Formula & System & Functional & Remark & out-of-plane IR intensity per cell [km/mol] \\
\hline
a-SiO2 surface at a coverage of 4.1 OH/nm² & band of the C-C stretch of CH3 bonded to C (mixed with the N-C stretch of CH3 bonded to N; the higher in wavenumber of 2 such; 2 modes per cell) at the reacting site before the step O-H* + (O)2Hf(NEtMe)2* → (O)3Hf(NEtMe)* + HNEtMe (earlier: Hf(NEtMe)4 binds at O-H and loses NEtMe as HNEtMe, then the grafted group loses NEtMe as HNEtMe to another O-H), supercell cross-section 1.5 nm² & r²SCAN+rVV10 & not checked against measurements; one small patch, and a learned potential made the glass & 10 \\